First-principles data

| formula | system | method | remark | result |
|---|---|---|---|---|
| cobalt interstitial in amorphous Al2O3 | lowest-energy site per supercell, averaged over supercells | PBEsol on r2SCAN geometries | not checked against measurements; a learned potential made the glass; an electronic state is unsure | transition level ε(2+/3+) measured from the VBM 0.00 eV |
| Hf(N(CH3)2)(ads) on HfN(100) terminated by a mixed Hf/N layer | - | RPBE//rev-vdW-DF2 | the same calculation in rev-vdW-DF2 missed its lab check; the program warned about an electronic state | reaction energy to form it from solid hafnium and gaseous CH4, NH3 and H2 3.30 eV |
| In in place of one Al atom in the top plane of the Al-terminated γ-TiAl(110) surface | indices of the four-atom cell | r2SCAN+rVV10 on rescaled rev-vdW-DF2 geometries | the same calculation in rev-vdW-DF2 missed its lab check on pure metals; the slab may have a lower magnetic state | In-on-Al defect formation energy E_f (chemical potentials: gas-phase InH3 − 3/2 H2 for In, elemental solid for Al) -2.21 eV; segregation energy relative to the equivalent site 5.5 Å below the surface (negative if this site is favored) -0.68 eV |
| a-Al2O3 slab with 7.2 surface OH per nm² | trimethylgallium adsorbed on a full inhibitor layer of (dimethylamino)trimethylsilane (bound by SiMe3(NMe2) + H* → SiC3H9* + C2H7N; 2.7 per nm²), simulation cell cross-section 1.11 nm² | ωB97M-V//r2SCAN+rVV10 | not checked against measurements; one patch of a glass that a learned potential made; the slab has a lower form | adsorption energy for molecular (undissociated) adsorption, negative if favorable -0.64 eV |